Calculated properties

## MnRh2Ga [Fm-3m, no. 225], FM configuration
N12 results
volume: 13.4 Å3/atom

## MgHgZn3Se5 [Imm2]
HSE results
formation enthalpy: -0.85 eV atom⁻¹

## K2FeF5 [P4/mmm, no. 123]
LDA+U results
largest single-site spin moment (m_max): 4.263 Bohr magnetons
expt.: K2FeF5 (Pna21): ordered moment 3 μB (for Fe, neutron diffraction)

## LiTiRhSn [F-43m, no. 216], fixed LiZrRhSn cell
DFT-LDA results
remark: doubtful
reciprocal of the direction-averaged inverse hole effective mass: 1.052 m_e

## HfW4Si3C8 [P3m1, no. 156], (0001) plane strained biaxially by -1.5%
GGA-PBEsol results
volume: 11.9 Å3/atom

## CaBi2GeO6 [R3, no. 146]
r²SCAN results
electron band mass: 0.83 m_e

## ordered W0.75Mo0.25SeTe [Cm, no. 8], +2% [100] uniaxial strain
r2SCAN+D3(BJ) results
maximum distance from Mo to its first-shell neighbors: 2.717 angstrom
average lateral strain: -0.151 %

## C14H16N2O6 [P-1, no. 2]
PET-MAD-S 1.6+D3(BJ) (machine-learned potential) results
remark: without LO-TO splitting
highest Γ-point phonon frequency: 3641 cm^-1

## ordered ZrS0.4Se0.8Te0.8 [P3m1, no. 156]
rev-vdW-DF2 results
volume: 26.5 Å3/atom

## RuIrNi4Al2C [P4/mmm, no. 123]
DFT-LDA results
theoretical energy band gap: 0.00 eV

## Zr2Ti4TaMoGe4 [I4mm, no. 107]
r²SCAN results
incompressibility: 154 GPa

## ordered InP0.5As0.5 [R-3m, no. 166]
GGA-PBEsol results
lowest zone-center optical phonon frequency (negative if imaginary): 28.57 cm^-1

## MgHg2Be2S5 [I-4m2], on the lattice of MgHg2Be2Se5
B3LYP results
theoretical min. direct gap: 2.268 eV

## K2Cd2STeSe [Cm, no. 8]
GGA-PBEsol results
remark: doubtful
reciprocal of the direction-averaged inverse hole effective mass: 0.472 m_e

## gold trichloride (AuCl3) [P21/c, no. 14], P = 2 GPa
r2SCAN+D3(BJ) results
remark: doubtful
reciprocal of the direction-averaged inverse hole effective mass: 2.023 m_e

## lithium thioantimonite (Li3SbS3) [R-3, no. 148], +2% biaxial strain parallel to (0001), zero out-of-plane strain
r²SCAN results
theoretical min. direct gap: 2.619 eV